{"compound": "short-circuited RuO₂(100)/Pca2_1-Hf₀.₅Zr₀.₅O₂(001)/RuO₂(100) heterostructure with each electrode terminated by its O plane", "system": "8 cation planes thick, ordered alloy, rutile RuO2 strained to fit the film, abrupt single-domain model, polarization counted from cubic fluorite, with 1/2 O added and 1/2 H added for each outermost cation at its top interface, polarized toward the top interface", "method": "r2SCAN+rVV10", "remark": "not checked against measurements", "out-of-plane polarization in the film's middle as a share of the bulk's [%]": 105}
{"compound": "a shorted capacitor of tetragonal (P4mm) PbZr0.5Ti0.5O3 (001) between Cu(001) electrodes", "system": "16 cation planes thick, ending in (Zr,Ti)O2 below and PbO above, ordered alloy, fcc Cu strained to fit the film, single domain, polarized away from the top interface", "method": "r2SCAN+rVV10", "remark": "not checked against measurements; an interface reacted", "out-of-plane polarization in the film's middle as a share of the bulk's [%]": 96}